Computed values

compound	symmetry	case	method	result
La₂PtAl₆Si₄	R3̄m, no. 166	(101̄1) slab, 10.8 Å thick film	mBEEF	DOS near EF (about ±0.2 eV) 0.279 states/eV per atom
Ti₃IrO	I4/mcm, no. 140	Ir-site In, substituted fraction x = 1/8	r2SCAN+rVV10	ΔE_sub 1.87 eV
Nb₄Ag₃	P6/mmm, no. 191	-	LDA	DOS near EF (about ±0.4 eV) 0.998 states/eV per atom
Ba2NH	P-3m1	(11-20) surface, 5.8 Å film	GGA-PBEsol	valence band maximum below the vacuum level 2.04 eV